Simulation summary

At the SCAN level, MgAuBi (P63/mmc) shows an average volume per atom of 22.3 A^3/atom. At the HSE06+D3 level, BAsH5Br (Cmc21) shows a calculated minimum direct energy gap of 6.062 eV and a median ħω of optical transitions of 9.996 eV. According to r²SCAN, Sr4Hf3TiO11 (Pm) has a calculated energy gap of 0.00 eV. According to SG4, TaRu2RhAl2 (P4mm) has a DOS within ~0.2 eV of EF of 0.480 states/eV per atom. At the rSCAN level, Cu2InAlS2Se2 (P1) shows a directional harmonic mean hole mass ⟨1/mh*⟩⁻¹ of 0.526 m_0. According to MACE-MPA-0 (machine-learned potential), Ta4Co3 (P6/mmm) has a lowest ω_opt(Γ) (< 0 if imaginary) of 77.20 cm⁻¹. At the MACE-MPA-0 (machine-learned potential) level, Y2SbTe (Fd-3m) shows a ΔEf of -1.31 eV/atom. According to evGW0@r²SCAN, Sr2PbH8 (C2/m) (lattice fixed to that of Sr2SnH8) has a calculated energy gap of 3.02 eV. At the GGA-PBEsol level, ordered AlP0.25As0.25Sb0.5 (Cm) (+1.5% uniaxial deformation along [001]) (remark: doubtful) shows a directional harmonic mean hole mass ⟨1/mh*⟩⁻¹ of 0.217 m_0. According to HSE06, In5AlAs6 (Pm) has a ΔEf of -0.41 eV/atom. At the GGA-PBEsol level, YScTe (P4/nmm) shows a ΔEf of -0.97 eV/atom. According to GGA-PBEsol, Ba2MnO4 (I4/mmm) has a total magnetic moment per atom of 0.00 μB/atom.